First-principles data

Hf₄NiAs (P4/mcc) by PBEsol → lowest zone-center optical phonon frequency (negative if imaginary) 78.93 cm-1
Ca₂CN₂H₂ (P3̄m1) by PET-OMat-S (machine-learned potential) → lowest zone-center optical phonon frequency (negative if imaginary) 104.1 cm-1
Pd₇Cu (Fm3̄m) by EAM (force field) → lowest zone-center optical phonon frequency (negative if imaginary) 77.64 cm-1
LiCa₂CuO₄ (P4/mmm) by N12 → lowest zone-center optical phonon frequency (negative if imaginary) 112.8 cm-1
Mg₂MnSe₃ (Imm2) by PBEsol → lowest zone-center optical phonon frequency (negative if imaginary) 59.32 cm-1
FeCo₃Cd₄ (P4/mmm) by SevenNet-l3i5 (machine-learned potential) (remark: doubtful: it relaxed to a cell whose proportions differ from the given one's by over 8%) → lowest zone-center optical phonon frequency (negative if imaginary) 58.81 cm-1
Sn₂SeTe (P4/mmm) by r2SCAN → lowest zone-center optical phonon frequency (negative if imaginary) -79.40 cm-1
MoAg (Pmma) by PBEsol → lowest zone-center optical phonon frequency (negative if imaginary) -107.0 cm-1
K₂SnH₅F (I4mm) by SevenNet-0 (machine-learned potential) → lowest zone-center optical phonon frequency (negative if imaginary) -202.6 cm-1
AlPS₂Se₂ (P1) by MACE-MPA-0 (machine-learned potential) → lowest zone-center optical phonon frequency (negative if imaginary) 65.00 cm-1
CO₂ (P4₂/mnm), pressure: 1 GPa by rVV10 → lowest zone-center optical phonon frequency (negative if imaginary) 116.3 cm-1
TbPtP (F4̄3m) by PBEsol → lowest zone-center optical phonon frequency (negative if imaginary) 133.6 cm-1
HfTi₂C₂ (P3m1) by PET-OMat-S (machine-learned potential) → lowest zone-center optical phonon frequency (negative if imaginary) -37.22 cm-1
MgMnSn₂O₆ (R3) by SevenNet-l3i5 (machine-learned potential) → lowest zone-center optical phonon frequency (negative if imaginary) 130.5 cm-1
C₁₂H₁₂S₄ (P2₁/c), pressure: 8 GPa by SevenNet-0+D3(BJ) (machine-learned potential) → lowest zone-center optical phonon frequency (negative if imaginary) 36.29 cm-1
V3Cr2Al (P4/mmm) by HSE06 → lowest zone-center optical phonon frequency (negative if imaginary) 113.5 cm-1
SrGe₃Te₄ (Pm) by MACE-MPA-0 (machine-learned potential) → lowest zone-center optical phonon frequency (negative if imaginary) 28.08 cm-1
Ti6In2N (P-3m1) by PET-OMat-S (machine-learned potential) → lowest zone-center optical phonon frequency (negative if imaginary) 98.75 cm-1
Cu₅Ag₅Sn₂ (Pmmm) by SevenNet-0 (machine-learned potential) → lowest zone-center optical phonon frequency (negative if imaginary) 40.06 cm-1
Sc₄RhAg₃ (P4/mmm) by PBEsol → lowest zone-center optical phonon frequency (negative if imaginary) 59.79 cm-1
LaAu₂SbAs (P4/nmm) by PBEsol → lowest zone-center optical phonon frequency (negative if imaginary) -55.03 cm-1
LiUO3 (R-3c) by r2SCAN (remark: doubtful) → lowest zone-center optical phonon frequency (negative if imaginary) -55.20 cm-1
NiLi₈ (I4/mmm) by MACE-MPA-0 (machine-learned potential) → lowest zone-center optical phonon frequency (negative if imaginary) 121.1 cm-1
Ta₄NbV₃Fe₄ (P2/m) by PBEsol → lowest zone-center optical phonon frequency (negative if imaginary) 82.66 cm-1